With PBEsol, we obtain for Te2SeSO8 [Cm] (+1% biaxial strain in the (010) plane) a V/N of 15.5 A^3/atom.